{"compound": "Ge2MgNiO6", "space_group": "C2/c", "system": "(110)-oriented surface", "method": "the study of adsorption in HSE06+D4 (starting from r2SCAN's structures)", "HSE06+D4 adsorption energy of hydrogen [eV]": 0.65}
{"compound": "RhBiSb", "space_group": "P21/c", "system": "(100) surface", "method": "the study of adsorption in HSE06+D4 (starting from r2SCAN's structures)", "HSE06+D4 adsorption energy of hydrogen [eV]": -0.27, "energy of adsorption of CO from the D4-corrected HSE06 hybrid functional [eV]": -1.79, "hydrogen adsorption energy minus CO adsorption energy from HSE06 with the D4 dispersion correction [eV]": 1.52}
{"compound": "B2 AuMg", "system": "(110)-oriented surface", "method": "the study of adsorption in HSE06+D4 (starting from r2SCAN's structures)", "HSE06+D4 adsorption energy of hydrogen [eV]": 0.02, "energy of adsorption of CO from the D4-corrected HSE06 hybrid functional [eV]": -0.41, "hydrogen adsorption energy minus CO adsorption energy from HSE06 with the D4 dispersion correction [eV]": 0.43}
{"compound": "Li3Ni2In3", "space_group": "R3m", "system": "(0001) surface", "method": "the study of adsorption in HSE06+D4 (starting from r2SCAN's structures)", "HSE06+D4 adsorption energy of hydrogen [eV]": -0.97, "energy of adsorption of CO from the D4-corrected HSE06 hybrid functional [eV]": -2.13, "hydrogen adsorption energy minus CO adsorption energy from HSE06 with the D4 dispersion correction [eV]": 1.16}